Computed values

We ran HSE06 hybrid DFT on Pt2AgIn (P4/mmm) (remark: without LO-TO splitting) and found that its highest-frequency Γ mode without LO–TO splitting is 181 cm-1. When ordered HgS0.5Se0.5 (P6_3mc) is calculated with GGA-PBEsol (remark: without LO-TO splitting), the highest-frequency Γ mode without LO–TO splitting is 254 cm-1. When BaMgAu2Sn (I-4m2) is calculated with HSE06 hybrid DFT (remark: without LO-TO splitting), the highest-frequency Γ mode without LO–TO splitting is 196 cm-1. We ran r2SCAN meta-GGA on monocalcium aluminate (P2_1/m) (+0.8% (001) biaxial strain) (remark: without LO-TO splitting) and found that its highest-frequency Γ mode without LO–TO splitting is 733 cm-1. We ran Stillinger-Weber (force field) on Hg5S2Te3 (R3m) (remark: without LO-TO splitting) and found that its highest-frequency Γ mode without LO–TO splitting is 324 cm-1. When ScSbSe3 (P2_1/m) is calculated with rVV10 (remark: without LO-TO splitting), the highest-frequency Γ mode without LO–TO splitting is 246 cm-1. When ZrIr2Zn (P4/mmm) (-1.5% (110) biaxial strain) is calculated with HSE06 hybrid DFT (remark: without LO-TO splitting), the highest-frequency Γ mode without LO–TO splitting is 235 cm-1. When CaRuPdIn (F-43m) is calculated with r2SCAN meta-GGA (remark: without LO-TO splitting), the highest-frequency Γ mode without LO–TO splitting is 226 cm-1. When SnH4 (C2/c) (at 3 GPa) is calculated with PET-OMat-S+D3(BJ) (machine-learned potential) (remark: without LO-TO splitting), the highest-frequency Γ mode without LO–TO splitting is 1907 cm-1. We ran SevenNet-l3i5 (machine-learned potential) on MoCoAl2 (P4/mmm) (remark: not the ground state; doubtful: it relaxed to a cell whose proportions differ from the given one's by over 8%; without LO-TO splitting) and found that its highest-frequency Γ mode without LO–TO splitting is 370 cm-1. When La3Y3InGa2Ge3 (C2) (-3% biaxial strain in the (001) plane) is calculated with PET-OMat-S (machine-learned potential) (remark: without LO-TO splitting), the highest-frequency Γ mode without LO–TO splitting is 200 cm-1. We ran HSE06 hybrid DFT on chalcopyrite copper gallium telluride ([110] axis strained uniaxially by -3%) (remark: without LO-TO splitting) and found that its highest-frequency Γ mode without LO–TO splitting is 214 cm-1.